Task: estimate the hybrid DFT (HSE06) result for H_i at the TiSi(111)/Si(001) interface (1.12×10¹⁴ per cm²) (remark: an idealized interface; the same calculation in r2SCAN failed its lab check).
Answer: segregation energy (from the interior of Si) -2.11 eV, segregation energy (from the interior of TiSi) -0.53 eV, partition energy (inside TiSi less inside Si) -1.58 eV and shift of the electron barrier (doped less clean) -0.07 eV

Q: What does hybrid DFT (HSE06) give for Mn replacing Ga or In at the interface of In₀.₂₅Ga₀.₇₅N grown on GaN(0001) (2.85×10¹⁴ per cm²) (remark: a nearly equal site gives another shift)?
A: The segregation energy (from the interior of In0.25Ga0.75N) is 0.03 eV and the shift of the band offsets (In0.25Ga0.75N less GaN) is 0.14 eV.

Task: estimate the hybrid DFT (HSE06) result for interstitial hydrogen impurity at the interface between Pd(001) and GaN(0001) (1.42×10¹⁴ per cm²) (remark: the reference site may not be converged; a lone dopant may differ; an idealized interface; the same calculation in r2SCAN failed its lab check on Si and Ge).
Answer: segregation energy (from the interior of GaN) -2.64 eV, segregation energy (from the interior of Pd) -0.09 eV and partition energy (inside Pd less inside GaN) -2.55 eV

Q: What does hybrid DFT (HSE06) give for O_i at the NiGe(101)/Ge(111) interface (1.79×10¹⁴ per cm²) (remark: another sort of site lies lower; an idealized interface; the same calculation in r2SCAN failed its lab check)?
A: The segregation energy (from the interior of Ge) is -0.65 eV, the segregation energy (from the interior of NiGe) is -2.02 eV and the partition energy (inside NiGe less inside Ge) is 1.38 eV.

Q: What does DFT (r2SCAN) give for Mg substituting for Ge or Si at the Si/Si₀.₇₅Ge₀.₂₅(001) interface (0.83×10¹⁴ per cm²) (remark: the alloy is an ordered stand-in)?
A: The segregation energy (from the interior of Si0.75Ge0.25) is 0.00 eV and the segregation energy (from the interior of Si) is -0.23 eV.

Q: What does hybrid DFT (HSE06) give for Si in place of Ge at the interface of Y3Ge5(0001) on Ge(111) (1.2×10¹⁴ per cm²) (remark: an idealized interface; the same calculation in r2SCAN failed its lab check)?
A: The segregation energy (from the interior of Ge) is -0.01 eV, the segregation energy (from the interior of Y3Ge5) is -0.01 eV and the partition energy (inside Y3Ge5 less inside Ge) is 0.00 eV.

Q: What does DFT (r2SCAN) give for Se-doped type-A NiSi₂/Si(111) interface (Se on Si site) (1.95×10¹⁴ per cm²) (remark: a lone dopant may differ; an idealized interface; this method failed its lab check)?
A: The segregation energy (from the interior of Si) is -0.95 eV, the segregation energy (from the interior of NiSi2) is -1.21 eV, the partition energy (inside NiSi2 less inside Si) is 0.25 eV and the shift of the electron barrier (doped less clean) is -0.29 eV.

Q: What does DFT (r2SCAN) give for F_i at the GaP/Si(001) heterointerface (0.84×10¹⁴ per cm²)?
A: The segregation energy (from the interior of Si) is -0.44 eV and the segregation energy (from the interior of GaP) is -0.22 eV.

Task: estimate the hybrid DFT (HSE06) result for substitutional Pt on the Ti site at the TiSi(111)/Si(001) interface (1.12×10¹⁴ per cm²) (remark: another sort of site lies lower; a nearly equal site gives another shift; an idealized interface; the same calculation in r2SCAN failed its lab check).
Answer: segregation energy (from the interior of TiSi) -1.02 eV and shift of the electron barrier (doped less clean) -0.05 eV

Q: What does DFT (r2SCAN) give for substitutional Zr on the Ni site at the NiSi(100)/Si(111) interface (0.65×10¹⁴ per cm²) (remark: another sort of site lies lower; the contact is strongly strained; an idealized interface; this method failed its lab check)?
A: The segregation energy (from the interior of NiSi) is -1.23 eV.

Q: What does DFT (r2SCAN) give for substitutional Sn on Ge or Si sites at the Si₀.₅Ge₀.₅/Si(111) interface (0.65×10¹⁴ per cm²) (remark: the alloy is an ordered stand-in)?
A: The segregation energy (from the interior of Si) is -0.03 eV, the segregation energy (from the interior of Si0.5Ge0.5) is -0.08 eV and the shift of the band offsets (Si0.5Ge0.5 less Si) is 0.00 eV.

Q: What does hybrid DFT (HSE06) give for Si replacing Ga or In at the interface of In₀.₅Ga₀.₅P grown on GaAs(001) (1.56×10¹⁴ per cm²)?
A: The segregation energy (from the interior of GaAs) is -0.13 eV, the segregation energy (from the interior of In0.5Ga0.5P) is 0.11 eV and the partition energy (inside In0.5Ga0.5P less inside GaAs) is -0.24 eV.

Task: estimate the DFT (r2SCAN) result for F_i at the Er₃Si₅(0001)/Si(111) interface (1.3×10¹⁴ per cm²) (remark: an idealized interface; this method failed its lab check).
Answer: segregation energy (from the interior of Si) -3.59 eV, segregation energy (from the interior of Er3Si5) -1.04 eV, partition energy (inside Er3Si5 less inside Si) -2.55 eV and shift of the electron barrier (doped less clean) -0.02 eV

Task: estimate the DFT (r2SCAN) result for substitutional Bi on the As site at the In₀.₂₅Ga₀.₇₅As/GaAs(001) interface (1.56×10¹⁴ per cm²).
Answer: segregation energy (from the interior of GaAs) -0.01 eV, segregation energy (from the interior of In0.25Ga0.75As) -0.03 eV, partition energy (inside In0.25Ga0.75As less inside GaAs) 0.02 eV and shift of the band offsets (In0.25Ga0.75As less GaAs) 0.00 eV

Task: estimate the DFT (r2SCAN) result for substitutional Pt on the Ni site at the NiSi(010)/Si(001) interface (0.84×10¹⁴ per cm²) (remark: an idealized interface; this method failed its lab check).
Answer: segregation energy (from the interior of NiSi) -0.54 eV and shift of the electron barrier (doped less clean) -0.01 eV

Q: What does DFT (r2SCAN) give for H_i at the Ti₅Si₃(0001)/Si(111) interface (1.95×10¹⁴ per cm²) (remark: the contact is strongly strained; an idealized interface; this method failed its lab check)?
A: The segregation energy (from the interior of Si) is -1.68 eV, the segregation energy (from the interior of Ti5Si3) is 0.53 eV and the partition energy (inside Ti5Si3 less inside Si) is -2.22 eV.

Q: What does DFT (r2SCAN) give for H_i at the Y₃Si₅(0001)/Si(111) interface (1.3×10¹⁴ per cm²) (remark: an idealized interface; this method failed its lab check)?
A: The segregation energy (from the interior of Si) is -2.49 eV, the segregation energy (from the interior of Y3Si5) is -0.61 eV, the partition energy (inside Y3Si5 less inside Si) is -1.89 eV and the shift of the electron barrier (doped less clean) is -0.01 eV.

Task: estimate the DFT (r2SCAN) result for P_Ge at the NiGe(212)/Ge(001) interface (0.78×10¹⁴ per cm²) (remark: the contact is strongly strained; the reference site may not be converged; an idealized interface; this method failed its lab check).
Answer: segregation energy (from the interior of Ge) -1.12 eV and segregation energy (from the interior of NiGe) -0.19 eV

Task: estimate the hybrid DFT (HSE06) result for Sb_Si at the WSi₂(110)/Si(001) interface (1.12×10¹⁴ per cm²) (remark: a nearly equal site gives another shift; the reference site may not be converged; an idealized interface; the same calculation in r2SCAN failed its lab check).
Answer: segregation energy (from the interior of Si) -0.97 eV, segregation energy (from the interior of WSi2) -2.41 eV and partition energy (inside WSi2 less inside Si) 1.44 eV

Q: What does DFT (r2SCAN) give for Zr occupying the Ti site at the junction of C49 TiSi₂(010) with Si(001) (0.84×10¹⁴ per cm²) (remark: the contact is strongly strained; an idealized interface; this method failed its lab check)?
A: The segregation energy (from the interior of C49-TiSi2) is -0.51 eV.

Q: What does DFT (r2SCAN) give for Sb_Si at the ZrSi₂(010)/Si(001) interface (0.42×10¹⁴ per cm²) (remark: the contact is strongly strained; an idealized interface; this method failed its lab check)?
A: The segregation energy (from the interior of Si) is -0.68 eV and the segregation energy (from the interior of ZrSi2) is 0.31 eV.

Q: What does DFT (r2SCAN) give for substitutional Y on the Ti site at the TiSi(101)/Si(001) interface (1.69×10¹⁴ per cm²) (remark: another sort of site lies lower; an idealized interface; this method failed its lab check)?
A: The segregation energy (from the interior of TiSi) is -0.39 eV and the shift of the electron barrier (doped less clean) is -0.06 eV.

Q: What does hybrid DFT (HSE06) give for Sn_Ge at the GeO₂/Ge(001) heterointerface (1.55×10¹⁴ per cm²) (remark: an idealized interface; this method failed its lab check)?
A: The segregation energy (from the interior of Ge) is -0.07 eV and the potential step from the dopant (rise of GeO2's bands against Ge's) is 0.01 eV.

Task: estimate the hybrid DFT (HSE06) result for N_Si at the C49-TiSi₂(021)/Si(110) interface (1.19×10¹⁴ per cm²) (remark: another sort of site lies lower; the contact is strongly strained; the reference site may not be converged; a lone dopant may differ; an idealized interface; the same calculation in r2SCAN failed its lab check).
Answer: segregation energy (from the interior of C49-TiSi2) -2.08 eV

Q: What does DFT (r2SCAN) give for Ga in place of Si at the interface of CaF2 on Si(111) (0.49×10¹⁴ per cm²) (remark: a nearly equal site gives another shift; an idealized interface; this method failed its lab check)?
A: The segregation energy (from the interior of Si) is -0.10 eV.

Q: What does DFT (r2SCAN) give for Br_i at the Ge/Si₀.₂₅Ge₀.₇₅(001) heterointerface (1.59×10¹⁴ per cm²) (remark: the alloy is an ordered stand-in)?
A: The segregation energy (from the interior of Si0.25Ge0.75) is -0.14 eV.

Q: What does hybrid DFT (HSE06) give for Ge_Si at the C49-TiSi₂(131)/Si(111) interface (1.3×10¹⁴ per cm²) (remark: an idealized interface; the same calculation in r2SCAN failed its lab check)?
A: The segregation energy (from the interior of Si) is -0.05 eV, the segregation energy (from the interior of C49-TiSi2) is -0.35 eV, the partition energy (inside C49-TiSi2 less inside Si) is 0.30 eV and the shift of the electron barrier (doped less clean) is -0.01 eV.

Q: What does DFT (r2SCAN) give for Pb in place of Ge or Si at the interface of Si0.5Ge0.5 on Ge(001) (0.78×10¹⁴ per cm²) (remark: the alloy is an ordered stand-in)?
A: The segregation energy (from the interior of Ge) is -0.02 eV, the segregation energy (from the interior of Si0.5Ge0.5) is -0.03 eV and the shift of the band offsets (Si0.5Ge0.5 less Ge) is 0.00 eV.

Q: What does hybrid DFT (HSE06) give for Bi in place of Si at the interface of C54-TiSi2(311) on Si(111) (1.3×10¹⁴ per cm²) (remark: the contact is strongly strained; an idealized interface; the same calculation in r2SCAN failed its lab check)?
A: The segregation energy (from the interior of Si) is -1.11 eV, the segregation energy (from the interior of C54-TiSi2) is -1.15 eV and the partition energy (inside C54-TiSi2 less inside Si) is 0.04 eV.

Task: estimate the hybrid DFT (HSE06) result for B_Si at the WSi₂(110)/Si(111) interface (1.95×10¹⁴ per cm²) (remark: the contact is strongly strained; the reference site may not be converged; a lone dopant may differ; an idealized interface; the same calculation in r2SCAN failed its lab check).
Answer: segregation energy (from the interior of Si) -1.59 eV, segregation energy (from the interior of WSi2) -1.62 eV and partition energy (inside WSi2 less inside Si) 0.03 eV

Q: What does hybrid DFT (HSE06) give for Pd(001)/GaN(0001) interface with C on the N site (1.42×10¹⁴ per cm²) (remark: the reference site may not be converged; a lone dopant may differ; an idealized interface; the same calculation in r2SCAN failed its lab check on Si and Ge)?
A: The segregation energy (from the interior of GaN) is -1.37 eV.

Task: estimate the DFT (r2SCAN) result for N_Si at the TiSi(010)/Si(110) interface (0.8×10¹⁴ per cm²) (remark: another sort of site lies lower; a nearly equal site gives another shift; the contact is strongly strained; an idealized interface; this method failed its lab check).
Answer: segregation energy (from the interior of Si) -2.24 eV and segregation energy (from the interior of TiSi) -1.60 eV